Computed values

1. HfF4(100), ligand transfer F* + AlCl(CH3)2 → CH3* + AlFCl(CH3), which hands CH3 to a top Hf atom (originally bonded to 6 F; already with 2 CH3 in place of as many F), 1.52 nm² cell: r2SCAN+rVV10 Bader charge of the reacting F atom in the activated complex -0.84 e, Bader charge of the reacting Al atom in the activated complex 2.51 e, Bader charge of the reacting C atom in the activated complex -0.65 e
2. amorphous-state AlOF, ligand transfer F* + HI → I* + HF, which hands I to a top Al atom (originally bonded to 4 F and 2 O), A = 1.39 nm² per surface cell: r2SCAN+rVV10 (remark: one site of one small amorphous model; the starting site has a lower form) Bader charge of the reacting F atom in the activated complex -0.81 e, Bader charge of the reacting H atom in the activated complex 0.62 e, Bader charge of the reacting I atom in the activated complex -0.60 e